a free-standing (101) film of 6 cation layers cut from tetragonal (P42/nmc) Hf0.5Zr0.5O2, indexed on a 3.6 × 3.6 × 5.2 Å cell, Hf and Zr in alternate planes, bare, doped with 2 In for Hf and 1 O vacancy per 45 Å² cell, dopants in the second cation layer
functional: r²SCAN+rVV10
remark: not checked against measurements; the doped film is only metastable
mean effective coordination number (ECoN) of In: 6.35
mean distance from In to its bonded neighbours: 2.216 angstrom
mean net atomic charge of In from Bader analysis: 2.01 e
In–In NN distance: 3.61 angstrom
minimum distance between In and the oxygen vacancy: 4.08 angstrom
mean change of the bond vectors well away from the dopants: 0.01 angstrom